DFT-r2SCAN run on CsTmP4O12·6H2O (space group No. 15) (remark: 4f levels left out) finished: hydrostatic pressure coefficient of the energy gap = 119 meV/GPa, computed ∂E_g/∂(ln V) = -3.47 eV, computed volume deformation potential of the minimum direct band gap = -3.69 eV, bulk modulus = 29.2 GPa
r2SCAN+rVV10 run on C11H11FO2 (space group P21) finished: hydrostatic pressure coefficient of the energy gap = -76.3 meV/GPa, computed ∂E_g/∂(ln V) = 0.95 eV, computed volume deformation potential of the minimum direct band gap = 0.46 eV, bulk modulus = 12.5 GPa
DFT-r2SCAN run on TiFe3Si2 (space group No. 164) finished: hydrostatic pressure coefficient of the energy gap = 4.7 meV/GPa, computed ∂E_g/∂(ln V) = -1.21 eV, computed volume deformation potential of the minimum direct band gap = -1.27 eV, bulk modulus = 258 GPa
DFT-r2SCAN run on YCu3S3 (space group P-31m) finished: hydrostatic pressure coefficient of the energy gap = -11.8 meV/GPa, computed ∂E_g/∂(ln V) = 1.02 eV, computed volume deformation potential of the minimum direct band gap = -2.52 eV, bulk modulus = 86.8 GPa
DFT-r2SCAN run on Rb2IrH7 (space group C2/c) finished: hydrostatic pressure coefficient of the energy gap = 134 meV/GPa, computed ∂E_g/∂(ln V) = -1.46 eV, computed volume deformation potential of the minimum direct band gap = -1.47 eV, bulk modulus = 10.9 GPa
DFT-r2SCAN run on LaB2O4F (space group No. 61) finished: hydrostatic pressure coefficient of the energy gap = 58.0 meV/GPa, computed ∂E_g/∂(ln V) = -4.76 eV, bulk modulus = 82.0 GPa
r2SCAN+rVV10 run on C14H6BiClN2O4 (space group No. 2) finished: hydrostatic pressure coefficient of the energy gap = -49.2 meV/GPa, computed ∂E_g/∂(ln V) = 0.73 eV, computed volume deformation potential of the minimum direct band gap = 0.73 eV, bulk modulus = 14.9 GPa
r2SCAN+rVV10 run on HfSnS4 (space group No. 10) finished: hydrostatic pressure coefficient of the energy gap = -156 meV/GPa, computed ∂E_g/∂(ln V) = 4.08 eV, computed volume deformation potential of the minimum direct band gap = 3.15 eV, bulk modulus = 26.1 GPa
DFT-r2SCAN run on Cs2Al2Si3O10 (space group No. 43) finished: hydrostatic pressure coefficient of the energy gap = 213 meV/GPa, computed ∂E_g/∂(ln V) = -6.48 eV, computed volume deformation potential of the minimum direct band gap = -6.48 eV, bulk modulus = 30.4 GPa
DFT-r2SCAN run on InTaF6 (space group Fm-3m) finished: hydrostatic pressure coefficient of the energy gap = -588 meV/GPa, computed ∂E_g/∂(ln V) = 8.25 eV, computed volume deformation potential of the minimum direct band gap = 8.25 eV, bulk modulus = 14.0 GPa
DFT-r2SCAN run on Ba2Y2Zn8O13 (space group Cm) finished: hydrostatic pressure coefficient of the energy gap = 9.2 meV/GPa, computed ∂E_g/∂(ln V) = -1.00 eV, computed volume deformation potential of the minimum direct band gap = -1.00 eV, bulk modulus = 109 GPa
DFT-r2SCAN run on AlSiP (space group No. 160) finished: hydrostatic pressure coefficient of the energy gap = -10.6 meV/GPa, computed ∂E_g/∂(ln V) = 0.96 eV, computed volume deformation potential of the minimum direct band gap = -3.43 eV, bulk modulus = 90.6 GPa
DFT-r2SCAN run on Rb2Ca2(SO4)3 (space group P213) finished: hydrostatic pressure coefficient of the energy gap = 136 meV/GPa, computed ∂E_g/∂(ln V) = -4.64 eV, computed volume deformation potential of the minimum direct band gap = -4.61 eV, bulk modulus = 34.2 GPa
r2SCAN+U run on mullite-type PrMn2O5 (remark: 4f levels left out; 4f moments left out) finished: hydrostatic pressure coefficient of the energy gap = 3.8 meV/GPa, computed ∂E_g/∂(ln V) = -0.61 eV, computed volume deformation potential of the minimum direct band gap = -0.62 eV, d ln μ/d ln V of the magnetic moment μ = 0.33, bulk modulus = 161 GPa
r2SCAN+rVV10 run on Cs2AgRuCl6 (space group No. 225) finished: hydrostatic pressure coefficient of the energy gap = -20.9 meV/GPa, computed ∂E_g/∂(ln V) = 0.80 eV, computed volume deformation potential of the minimum direct band gap = 0.57 eV, d ln μ/d ln V of the magnetic moment μ = 0.24, bulk modulus = 38.0 GPa
r2SCAN+U run on GeV3O9 (space group No. 9) finished: hydrostatic pressure coefficient of the energy gap = -46.8 meV/GPa, computed ∂E_g/∂(ln V) = 2.29 eV, computed volume deformation potential of the minimum direct band gap = 1.80 eV, d ln μ/d ln V of the magnetic moment μ = -0.07, bulk modulus = 49.0 GPa
r2SCAN+rVV10 run on C6H10Cu2N20 (space group No. 14) finished: hydrostatic pressure coefficient of the energy gap = -108 meV/GPa, computed ∂E_g/∂(ln V) = 1.85 eV, computed volume deformation potential of the minimum direct band gap = 1.61 eV, d ln μ/d ln V of the magnetic moment μ = -0.02, bulk modulus = 17.1 GPa
DFT-r2SCAN run on Ca4Al6WO16 (space group No. 82) finished: hydrostatic pressure coefficient of the energy gap = 52.9 meV/GPa, computed ∂E_g/∂(ln V) = -4.46 eV, computed volume deformation potential of the minimum direct band gap = -4.46 eV, bulk modulus = 84.3 GPa [lab value: Ca4Al6WO16 (sodalite type): bulk modulus = 59 GPa]
DFT-r2SCAN run on CoGa2Se4 (space group No. 82) finished: hydrostatic pressure coefficient of the energy gap = -35.6 meV/GPa, computed ∂E_g/∂(ln V) = 1.56 eV, computed volume deformation potential of the minimum direct band gap = 0.66 eV, d ln μ/d ln V of the magnetic moment μ = 0.13, bulk modulus = 43.7 GPa
DFT-r2SCAN run on Na4Zr2Ge3O12 (space group No. 167) finished: hydrostatic pressure coefficient of the energy gap = 34.2 meV/GPa, computed ∂E_g/∂(ln V) = -3.07 eV, computed volume deformation potential of the minimum direct band gap = -3.07 eV, bulk modulus = 89.8 GPa
DFT-r2SCAN run on wadeite-type Rb2SnSi3O9 finished: hydrostatic pressure coefficient of the energy gap = 84.3 meV/GPa, computed ∂E_g/∂(ln V) = -6.67 eV, computed volume deformation potential of the minimum direct band gap = -5.93 eV, bulk modulus = 79.1 GPa
DFT-r2SCAN run on Nd3Ga5O12 (space group Ia-3d) (remark: 4f levels left out) finished: hydrostatic pressure coefficient of the energy gap = 34.9 meV/GPa, computed ∂E_g/∂(ln V) = -5.94 eV, computed volume deformation potential of the minimum direct band gap = -5.94 eV, bulk modulus = 170 GPa [lab value: bulk modulus = 166.97 GPa (garnet, cubic, 293 K, adiabatic, from single-crystal elastic constants, ultrasonic pulse)]
r2SCAN+U run on LaY3Ti4O12 (space group No. 6) finished: hydrostatic pressure coefficient of the energy gap = -13.6 meV/GPa, computed ∂E_g/∂(ln V) = 2.50 eV, computed volume deformation potential of the minimum direct band gap = 1.97 eV, d ln μ/d ln V of the magnetic moment μ = 0.09, bulk modulus = 184 GPa
r2SCAN+U run on Ca2MnWO6 (space group P21/c) finished: hydrostatic pressure coefficient of the energy gap = -42.4 meV/GPa, computed ∂E_g/∂(ln V) = 6.15 eV, computed volume deformation potential of the minimum direct band gap = 6.15 eV, d ln μ/d ln V of the magnetic moment μ = 0.12, bulk modulus = 145 GPa
DFT-r2SCAN run on ErMoO4Cl (space group C2/m) (remark: 4f levels left out) finished: hydrostatic pressure coefficient of the energy gap = 2.1 meV/GPa, computed ∂E_g/∂(ln V) = -0.17 eV, computed volume deformation potential of the minimum direct band gap = -0.87 eV, bulk modulus = 82.2 GPa
DFT-r2SCAN run on Sc2IrO6 (space group No. 136) finished: hydrostatic pressure coefficient of the energy gap = -5.5 meV/GPa, computed ∂E_g/∂(ln V) = 1.06 eV, computed volume deformation potential of the minimum direct band gap = 0.91 eV, d ln μ/d ln V of the magnetic moment μ = 0.23, bulk modulus = 194 GPa
DFT-r2SCAN run on Ca2AgIrO6 (space group P1) finished: hydrostatic pressure coefficient of the energy gap = 13.0 meV/GPa, computed ∂E_g/∂(ln V) = -1.16 eV, computed volume deformation potential of the minimum direct band gap = -1.48 eV, d ln μ/d ln V of the magnetic moment μ = 0.32, bulk modulus = 89.4 GPa
r2SCAN+rVV10 run on SrYAuTe2Se (space group Cmcm) finished: hydrostatic pressure coefficient of the energy gap = -46.3 meV/GPa, computed ∂E_g/∂(ln V) = 2.31 eV, computed volume deformation potential of the minimum direct band gap = 1.14 eV, bulk modulus = 49.9 GPa
DFT-r2SCAN run on SrPt(PO4)2 (space group C2/c) finished: hydrostatic pressure coefficient of the energy gap = 21.2 meV/GPa, computed ∂E_g/∂(ln V) = -1.56 eV, computed volume deformation potential of the minimum direct band gap = -1.87 eV, bulk modulus = 73.6 GPa
r2SCAN+rVV10 run on Hf(SeO3)2 (space group R3) finished: hydrostatic pressure coefficient of the energy gap = -90.7 meV/GPa, computed ∂E_g/∂(ln V) = 2.26 eV, computed volume deformation potential of the minimum direct band gap = 0.74 eV, bulk modulus = 24.9 GPa
DFT-r2SCAN run on Y4TiSi2O9F6 (space group Cmcm) finished: hydrostatic pressure coefficient of the energy gap = 11.2 meV/GPa, computed ∂E_g/∂(ln V) = -1.55 eV, computed volume deformation potential of the minimum direct band gap = -1.55 eV, bulk modulus = 137 GPa
r2SCAN+rVV10 run on ordered Rb0.5Li0.5Cl (space group No. 63) finished: hydrostatic pressure coefficient of the energy gap = 82.5 meV/GPa, computed ∂E_g/∂(ln V) = -1.83 eV, computed volume deformation potential of the minimum direct band gap = -1.83 eV, bulk modulus = 22.2 GPa